Simulation summary

Crystal; Space group; Theory; Fermi contact field at the iron nucleus [T]
Ca₂FePdO₆; P2₁/c; r²SCAN, contact part; 19.1